First-principles data

DFT (r2SCAN) predicts that Rb2CdGeTe4 (I-42m) has an enthalpy of formation of -0.74 eV per atom. DFT (r2SCAN) predicts that FrKNaP (P-3m1, No. 164) has a volume per atom of 38.1 A^3/atom. RPA@r2SCAN gives TaSiC<sub>2</sub> (P-4m2, No. 115) an enthalpy of formation of 0.20 eV per atom. SCAN predicts that SnGeO4 (P21/c) has a calculated direct gap E<sub>g</sub>,dir of 1.702 eV. DFT (r2SCAN) predicts that Pt<sub>7</sub>Ni (Fm-3m, No. 225) (spin-polarized, FM) (remark: doubtful: it includes the strain energy of another functional's geometry) has an enthalpy of formation of -0.04 eV per atom. DFT (r2SCAN) predicts that TiVF6 (I4/mmm) (on the lattice of ZrVF6) has a largest on-site spin moment of 2.557 Bohr magnetons. DFT (r2SCAN) gives Ti3Pd2PtIn3 (P-62m) (+3.6% uniaxial strain along [0001], other dimensions held) a mean NN distance of 2.779 angstrom, a shortest Pd–neighbor distance in the first coordination shell of 2.727 angstrom and a distance from palladium to the furthest atom in its first coordination sphere of 3.249 angstrom. GAM predicts that CsRbIrCl<sub>4</sub>Br<sub>2</sub> (I-4m2, No. 119) ((001) plane strained biaxially by +2.4%) (remark: doubtful: the average over energy may be far from the value at the Fermi level itself, and can even change the other way) has a density of states N(E) averaged over approximately E<sub>F</sub> ± 0.2 eV of 0.747 states/eV per atom.